Compound, Symmetry, Case, Functional, Result
MgMnF6, "R-3, #148", "gap: G0W0, wavelength: 248, period: 100, width: 30, height: 150", "r2SCAN+U with the gap of VASP's G0W0 from r2SCAN, with independent particles", optical constant n of the film at a wavelength of 248 nm 1.65; thin-film extinction coefficient (k) at λ = 248 nm 0.00
Cs2LiGa3F12, R-3m, (0001) surface, r²SCAN, ionisation energy 6.90 eV